Computed values

DFT (r2SCAN) gives an O atom (bonded to 3 Ga at 1.86 to 1.89 Å) in a-Ga₂O₃ (defect-free, quenched sample 5) (remark: such values missed their lab check; a learned potential made the glass) a nuclear quadrupole coupling constant C_Q of ¹⁷O of 5.65 MHz and an electric field gradient asymmetry parameter of 0.42.
DFT (r2SCAN) gives an O atom (bonded to 4 Zn at 1.83 to 2.13 Å) in amorphous In-Zn mixed oxide with a molar In-to-Zn ratio of 1:2 (defect-free, quenched sample 6) (remark: such values missed their lab check; a learned potential made the glass) a nuclear quadrupole coupling constant C_Q of ¹⁷O of 2.29 MHz and an electric field gradient asymmetry parameter of 0.50.
LAK on r2SCAN geometries gives an O atom (bonded to 2 Ga and 1 Zn; 2.82 Å from the defect) at an O vacancy holding one H (charge +1; as H on metal; the missing O was bonded to 2 Ga and 1 Zn; nearest metals Ga at 2.0 Å, Ga at 2.0 Å, Zn at 2.6 Å, Ga at 3.1 Å and Ga at 3.3 Å) in amorphous Ga-Zn mixed oxide with a molar Ga-to-Zn ratio of 5:1 (remark: such values missed their lab check; a learned potential made the glass) a nuclear quadrupole coupling constant C_Q of ¹⁷O of 5.19 MHz.
DFT (r2SCAN) predicts that an O atom (bonded to 2 In and 2 Zn at 2.00 to 2.40 Å) in amorphous InGaZnO_x (In/Ga/Zn molar ratio 5/1/6) (defect-free, quenched sample 6) (remark: such values missed their lab check; a learned potential made the glass) has a nuclear quadrupole coupling constant C_Q of ¹⁷O of -1.21 MHz and an electric field gradient asymmetry parameter of 0.66.
HSE06 on r2SCAN geometries gives an O atom (bonded to 1 In, 2 Ga and 1 Zn at 1.84 to 2.19 Å) in amorphous InGaZnO_x (In/Ga/Zn molar ratio 1/3/6) (defect-free, quenched sample 6) (remark: such values missed their lab check; a learned potential made the glass) a nuclear quadrupole coupling constant C_Q of ¹⁷O of 2.89 MHz.
DFT (r2SCAN) predicts that an O atom (bonded to 3 In; 2.07 Å from the defect) at an O vacancy holding two H (charge +2; as one H on metal and a hydroxyl; the missing O was bonded to 4 In; nearest metals In at 2.1 Å, In at 2.2 Å, In at 2.5 Å, In at 2.6 Å and Ga at 3.6 Å) in amorphous In-Ga mixed oxide with a molar In-to-Ga ratio of 2:1 (remark: such values missed their lab check; a learned potential made the glass) has a nuclear quadrupole coupling constant C_Q of ¹⁷O of 5.92 MHz and an electric field gradient asymmetry parameter of 0.26.
HSE06 on r2SCAN geometries gives an O atom (bonded to 2 In and 1 Ga at 1.86 to 2.18 Å) in amorphous In-Ga mixed oxide with a molar In-to-Ga ratio of 1:1 (defect-free, quenched sample 5) (remark: such values missed their lab check; a learned potential made the glass) a nuclear quadrupole coupling constant C_Q of ¹⁷O of 5.72 MHz.
DFT (r2SCAN) gives an O atom (bonded to 3 In and 1 Ga; 2.41 Å from the defect) at an O vacancy holding one H (charge +1; as H on metal; the missing O was bonded to 3 In and 1 Ga; nearest metals Ga at 1.9 Å, In at 2.1 Å, In at 2.3 Å, In at 2.7 Å and In at 3.6 Å) in amorphous In-Ga oxide (In:Ga = 1:2) (remark: such values missed their lab check; a learned potential made the glass) a nuclear quadrupole coupling constant C_Q of ¹⁷O of -1.77 MHz and an electric field gradient asymmetry parameter of 0.86.